Compound & Symmetry & Case & Theory & Band gap calculated with r2SCAN+U using its own U and without V [eV] \\
\hline
BaCaTc2O6 & Pmc21 & element: Tc & r2SCAN+U (U by linear response) & 2.93 \\
PdMnRb$_{2}$F$_{6}$ & Fm-3m, cubic & element: Pd & r2SCAN+U (U by linear response) & 3.66 \\